## a free-standing (010) film of 8 cation layers cut from non-polar orthorhombic (Pbcn) HfO2, indexed on a 4.9 × 5.7 × 5.2 Å cell, bare
r2SCAN+rVV10 results
remark: not checked against measurements
surface stress along the cell's 4.90 Å edge (positive if tensile): 1.08 N/m
surface stress perpendicular to the cell's 4.90 Å edge (positive if tensile): 3.43 N/m
magnitude of the shear surface stress along the cell's 4.90 Å edge: 4.55 N/m